- SnPHO3 (2L): r²SCAN+rVV10 (remark: this method failed a lab check: normal stiffness) normal stiffness 67.3 GPa/nm
- Ba2NF (10-14) (R-3m) on top of BaTiO3 (100) (Amm2): r²SCAN+rVV10 work of separation 3.17 J/m², shortest distance across 1.80 Å, interface dipole -2.68 eV
- TaN (11-20) (P-6m2) on top of TlAlF4 (001) (P4/mmm): r²SCAN+rVV10 shortest distance across 2.50 Å, interface dipole 1.67 eV
- a-Ti0.6Ca0.4O1.6 on top of 4H-SiC: r²SCAN with hybrid band edges (remark: a learned potential made the glass) hole barrier 2.42 eV
- RuSb2 (110) (Pnnm) covered by LiBr (110) (Fm-3m): r²SCAN+rVV10 with HSE06 band edges valence offset (film less substrate) -2.43 eV, conduction offset (film less substrate) 3.18 eV
- Ti2AlN (0001) (P63/mmc) on top of SiS2 (100) (Ibam): r²SCAN+rVV10 shortest distance across 2.28 Å, interface dipole -0.20 eV
- ZrMo2 on Si(111): r²SCAN with HSE06 band edges (remark: this method failed its lab check) electron barrier 0.26 eV, hole barrier 0.86 eV
- AlSb (110)–ScAs interface: r²SCAN with HSE06 band edges (remark: this method failed a lab check: a barrier's change between two contacts on one III–V crystal; this method failed a lab check: a barrier's change between two nitrides or other such compounds on Si or Ge) electron barrier 1.23 eV, hole barrier 0.34 eV